First-principles data

According to WC, a neutral Oᵢ center in Au₃Ag₇Sn (P3m1) (33-atom host supercell) has a D(E) averaged from about 0.4 eV below to about 0.4 eV above EF of 0.282 states/eV per atom.
At the DFT (LDA) level, a neutral Sn-on-Si antisite in SiSn (Fmmm) (48-atom cell) shows a D(E) averaged from about 0.4 eV below to about 0.4 eV above EF of 0.140 states/eV per atom.
According to r²SCAN+SOC, a Pb(Si) center in LaV₂Si₂C (P4/mmm) (sublattice concentration 1/8) has a substitutional energy of 1.7 eV.
According to DFT-HSE06, the (010) surface plane of LiFeAl₂O₆ (C2/m) (d_slab = 4.2 Å) (remark: not the ground state) has a maximum spin magnetic moment on a single atom of 3.011 μ_B.
At the vdW-DF3-opt2 level, a thin film exposing the (100) face of strontium tellurate (SrTeO₄) (roughly 8 angstroms thick) shows a calculated Eg of 1.3 eV.
At the HSE12 level, Heusler Rh₂NiSn shows a calculated Eg of 0.0 eV.
According to DFT-r2SCAN, K4AgAuBr10 (P4mm) (remark: doubtful) has a hole effective mass (harmonic mean over directions) of 0.341 m_0.
At the PET-OMAD-S (machine-learned potential) level, ScCuGa₂ (Cmcm) shows a GH of 57.79 GPa, a Young's modulus (Voigt–Reuss–Hill average) of 144.4 GPa, an isotropic Poisson ratio (VRH) of 0.249, a polycrystalline longitudinal sound velocity of 5.118 km/s, an isotropic aggregate VS of 2.957 km/s and an elastic-constant Debye temperature TD of 391.4 K.